Computed values

WC predicts that rhombohedral cesium chromium selenide CsCrSe$_{2}$ [R$\bar{3}$m] has a m$_{h}$* (harmonic average over directions) of 1.219 m_e, an isotropic shear modulus μ (Hill approximation) of 28.49 GPa, an E$_{VRH}$ of 71.57 GPa, a second-order elastic constant C$_{11}$ of 89.26 GPa, a second-order elastic constant C$_{12}$ of 25.22 GPa and a second-order elastic constant C$_{13}$ of 29.85 GPa.
SCAN+rVV10 gives rhombohedral Na$_{2}$Li$_{2}$CaBi$_{2}$ intermetallic [R$\bar{3}$m] (remark: doubtful) a m$_{h}$* (harmonic average over directions) of 0.162 m_e.
GLLB-SC predicts that orthorhombic lead mercury selenide PbHgSe$_{2}$ [Pmc2$_{1}$] has a m$_{h}$* (harmonic average over directions) of 0.629 m_e.
DFT (PBEsol) predicts that trigonal Zn$_{5}$CaSe$_{2}$Te$_{4}$ [P3m1] has a m$_{h}$* (harmonic average over directions) of 0.367 m_e.